{"formula": "the reaction Ir(CH2CHCH2)3* → Ir(CH2CHCH2)2* + CH2CHCH2* on Ir(111) precovered with 3.1 CH2CHCH2 per nm²", "case": "1.61 nm² cell", "xc": "harmonic transition-state theory on rev-vdW-DF2", "remark": "this method missed its lab check on clean surfaces' barriers; any barrier to entering the layer is left out; may be too fast, as any rise to the separated fragments isn't counted", "decadic logarithm of the reactive sticking coefficient at 300 °C in the absence of blocking by the layer": -1.5}
{"formula": "(CH3)3CNH2(ad) → (CH3)3CNH(ad) + H(ad) on Cp/Mo(110) (Cp precoverage 2.3 × 10¹⁴ cm⁻²)", "case": "1.75 nm² cell", "xc": "harmonic transition-state theory on r2SCAN+rVV10//rev-vdW-DF2", "remark": "the same calculation in rev-vdW-DF2 missed its lab check on clean surfaces' barriers; any barrier to entering the layer is left out; may be too fast, as any rise to the separated fragments isn't counted", "decadic logarithm of the reactive sticking coefficient at 300 °C in the absence of blocking by the layer": -0.3}
{"formula": "decomposition of surface-bound O3 to surface-bound O2 and O on Ru(10-15) already carrying 8.9 O adatoms per nm²", "case": "1.35 nm² cell", "xc": "harmonic transition-state theory on r2SCAN+rVV10//rev-vdW-DF2", "remark": "the same calculation in rev-vdW-DF2 missed its lab check on clean surfaces' barriers; the layer rearranges into a higher form than its reference, and a lower one may exist; the search may have missed a lower arrangement of the layer; the barrier may be far too high, as the top wasn't joined to the reactant; any barrier to entering the layer is left out; no saddle, as the path falls straight to the products", "decadic logarithm of the reactive sticking coefficient at 300 °C in the absence of blocking by the layer": 0.0}
{"formula": "reaction Rh(MeCp)(chd)* → Rh(chd)* + (MeCp)* on Rh(111) precovered with 7.6 O per nm²", "case": "1.57 nm² cell, chd: 1,3-cyclohexadiene", "xc": "harmonic transition-state theory on optB88-vdW//rev-vdW-DF2", "remark": "the same calculation in rev-vdW-DF2 missed its lab check on clean surfaces' barriers; the layer has a lower arrangement that the search missed; the search may have missed a lower arrangement of the layer; any barrier to entering the layer is left out; may be too fast, as any rise to the separated fragments isn't counted", "decadic logarithm of the reactive sticking coefficient at 300 °C in the absence of blocking by the layer": -0.5}